Simulation summary

| crystal | symmetry | case | theory | volume [Å³ per atom] |
|---|---|---|---|---|
| BaPbSn<sub>2</sub>O<sub>6</sub> | Amm2 | - | MACE-MPA-0 (machine-learned potential) | 14.5 |
| PdNi<sub>2</sub> | C2/c | +1.6% biaxial strain in the (010) plane | PBEsol | 12.2 |
| Ge<sub>2</sub>STe | Pm | -1.6% biaxial strain in the (100) plane | PBE | 25.6 |
| Cu<sub>4</sub>In<sub>3</sub>GaO<sub>8</sub> | P2/m | at 12 GPa | PBEsol | 12.0 |